Computed values

C<sub>22</sub>H<sub>18</sub>Ag<sub>4</sub>N<sub>4</sub>O<sub>8</sub> [P-1, No. 2] was studied in r2SCAN+rVV10, where its ∂E<sub>g</sub>/∂p equals -32.5 meV/GPa, its theoretical V(dE_g/dV) equals 0.91 eV, its theoretical rate of change of the minimum vertical gap with the natural logarithm of volume equals 0.88 eV and its B equals 28.1 GPa.
Within r²SCAN, Ba3Sr2Si2N6 [C2/c] is found to have a ∂E<sub>g</sub>/∂p of 30.9 meV/GPa, a theoretical V(dE_g/dV) of -2.46 eV, a theoretical rate of change of the minimum vertical gap with the natural logarithm of volume of -2.98 eV and a B of 79.8 GPa.
DyLiRb<sub>2</sub>Br<sub>6</sub> [Fm-3m, No. 225] was studied in r2SCAN+rVV10 (remark: 4f levels left out), where its ∂E<sub>g</sub>/∂p equals -39.6 meV/GPa, its theoretical V(dE_g/dV) equals 0.90 eV, its theoretical rate of change of the minimum vertical gap with the natural logarithm of volume equals 0.90 eV and its B equals 22.8 GPa.
Within r2SCAN+U, MnZn<sub>2</sub>SrF<sub>8</sub> [I-4, No. 82] is found to have a ∂E<sub>g</sub>/∂p of -6.4 meV/GPa, a theoretical V(dE_g/dV) of 0.51 eV, a theoretical rate of change of the minimum vertical gap with the natural logarithm of volume of 0.64 eV, a fractional change in magnetic moment per fractional change in volume of 0.00 and a B of 79.0 GPa.
Within r²SCAN, ScMgCuS<sub>3</sub> [P2<sub>1</sub>/m, No. 11] is found to have a ∂E<sub>g</sub>/∂p of -11.4 meV/GPa, a theoretical V(dE_g/dV) of 0.82 eV, a theoretical rate of change of the minimum vertical gap with the natural logarithm of volume of 0.77 eV and a B of 71.8 GPa.
Within r²SCAN, Ag<sub>4</sub>SiS<sub>4</sub> [C2, No. 5] is found to have a ∂E<sub>g</sub>/∂p of 24.5 meV/GPa, a theoretical V(dE_g/dV) of -1.12 eV, a theoretical rate of change of the minimum vertical gap with the natural logarithm of volume of -1.16 eV and a B of 45.6 GPa.
Within r²SCAN, AlAgSe<sub>2</sub> [R-3m, No. 166] is found to have a ∂E<sub>g</sub>/∂p of 1.8 meV/GPa, a theoretical V(dE_g/dV) of -0.10 eV and a B of 57.7 GPa.
Within r²SCAN, CuP4O11 [P-1] is found to have a ∂E<sub>g</sub>/∂p of -17.9 meV/GPa, a theoretical V(dE_g/dV) of 0.59 eV, a theoretical rate of change of the minimum vertical gap with the natural logarithm of volume of 0.68 eV, a fractional change in magnetic moment per fractional change in volume of -0.02 and a B of 32.8 GPa.
Within r2SCAN+rVV10, C12H17NOZn [P-1] is found to have a ∂E<sub>g</sub>/∂p of -39.5 meV/GPa, a theoretical V(dE_g/dV) of 0.43 eV, a theoretical rate of change of the minimum vertical gap with the natural logarithm of volume of 0.63 eV and a B of 10.8 GPa.
Within r²SCAN, BiIrZr [F-43m, No. 216] is found to have a ∂E<sub>g</sub>/∂p of 54.7 meV/GPa, a theoretical V(dE_g/dV) of -7.99 eV, a theoretical rate of change of the minimum vertical gap with the natural logarithm of volume of -7.99 eV and a B of 146 GPa.
Ca<sub>5</sub>TiSn<sub>4</sub>B<sub>10</sub>O<sub>30</sub> [P-1, No. 2] was studied in r²SCAN, where its ∂E<sub>g</sub>/∂p equals 20.5 meV/GPa, its theoretical V(dE_g/dV) equals -2.49 eV and its B equals 122 GPa.
alpha-AgSbS2 [C2/c] was studied in r²SCAN, where its ∂E<sub>g</sub>/∂p equals -86.7 meV/GPa, its theoretical V(dE_g/dV) equals 2.01 eV, its theoretical rate of change of the minimum vertical gap with the natural logarithm of volume equals 2.05 eV and its B equals 23.1 GPa.
FeLi<sub>3</sub>O<sub>4</sub> [P2/c, No. 13] was studied in r2SCAN+U, where its ∂E<sub>g</sub>/∂p equals 12.6 meV/GPa, its theoretical V(dE_g/dV) equals -1.29 eV, its theoretical rate of change of the minimum vertical gap with the natural logarithm of volume equals -1.39 eV, its fractional change in magnetic moment per fractional change in volume equals 0.35 and its B equals 103 GPa.
Sr6FeN5 [P63/mcm] was studied in r²SCAN, where its ∂E<sub>g</sub>/∂p equals 3.0 meV/GPa, its theoretical V(dE_g/dV) equals -0.20 eV, its fractional change in magnetic moment per fractional change in volume equals 0.20 and its B equals 67.9 GPa.
ScSr<sub>2</sub>SbO<sub>6</sub> [I4/m, No. 87] was studied in r²SCAN, where its ∂E<sub>g</sub>/∂p equals 51.7 meV/GPa, its theoretical V(dE_g/dV) equals -8.15 eV, its theoretical rate of change of the minimum vertical gap with the natural logarithm of volume equals -8.11 eV and its B equals 158 GPa.
Within r2SCAN+U, Fe<sub>2</sub>NbV<sub>3</sub>P<sub>6</sub>O<sub>24</sub> [P1, No. 1] is found to have a ∂E<sub>g</sub>/∂p of -17.8 meV/GPa, a theoretical V(dE_g/dV) of 2.40 eV, a theoretical rate of change of the minimum vertical gap with the natural logarithm of volume of 2.41 eV, a fractional change in magnetic moment per fractional change in volume of 0.06 and a B of 135 GPa.
SrV4O10 [Cm] was studied in r2SCAN+U, where its ∂E<sub>g</sub>/∂p equals -27.6 meV/GPa, its theoretical V(dE_g/dV) equals 2.50 eV, its theoretical rate of change of the minimum vertical gap with the natural logarithm of volume equals 0.98 eV, its fractional change in magnetic moment per fractional change in volume equals 0.21 and its B equals 90.6 GPa.
Within r2SCAN+rVV10, NbSeCl<sub>3</sub> [P2/c, No. 13] is found to have a ∂E<sub>g</sub>/∂p of -55.6 meV/GPa, a theoretical V(dE_g/dV) of 0.90 eV, a theoretical rate of change of the minimum vertical gap with the natural logarithm of volume of 0.76 eV and a B of 16.2 GPa.
NaMg<sub>4</sub>As<sub>3</sub>O<sub>12</sub> [I-42d, No. 122] was studied in r²SCAN, where its ∂E<sub>g</sub>/∂p equals 45.8 meV/GPa, its theoretical V(dE_g/dV) equals -5.50 eV, its theoretical rate of change of the minimum vertical gap with the natural logarithm of volume equals -5.61 eV and its B equals 120 GPa.
ScGeNbO6 [P42nm] was studied in r²SCAN, where its ∂E<sub>g</sub>/∂p equals 1.1 meV/GPa, its theoretical V(dE_g/dV) equals -0.24 eV, its theoretical rate of change of the minimum vertical gap with the natural logarithm of volume equals -0.24 eV and its B equals 214 GPa.
Within r2SCAN+U, Ca2YMoO6 [C2/m] is found to have a ∂E<sub>g</sub>/∂p of -8.2 meV/GPa, a theoretical V(dE_g/dV) of 1.22 eV, a theoretical rate of change of the minimum vertical gap with the natural logarithm of volume of 1.05 eV, a fractional change in magnetic moment per fractional change in volume of 0.36 and a B of 149 GPa.
Within r2SCAN+rVV10, chalcopyrite CdSnP2 [I-42d] is found to have a ∂E<sub>g</sub>/∂p of 72.2 meV/GPa, a theoretical V(dE_g/dV) of -4.88 eV, a theoretical rate of change of the minimum vertical gap with the natural logarithm of volume of -4.88 eV and a B of 67.6 GPa. When it is measured, the pressure slope of the gap is 73 meV/GPa (300 K, absorption).
AlKP<sub>4</sub>O<sub>12</sub> [C2/m, No. 12] was studied in r²SCAN, where its ∂E<sub>g</sub>/∂p equals 32.2 meV/GPa, its theoretical V(dE_g/dV) equals -1.63 eV, its theoretical rate of change of the minimum vertical gap with the natural logarithm of volume equals -1.63 eV and its B equals 50.7 GPa.
Within r²SCAN, Zr<sub>2</sub>CaSrO<sub>6</sub> [Cmmm, No. 65] is found to have a ∂E<sub>g</sub>/∂p of 11.2 meV/GPa, a theoretical V(dE_g/dV) of -1.75 eV, a theoretical rate of change of the minimum vertical gap with the natural logarithm of volume of 0.21 eV and a B of 157 GPa.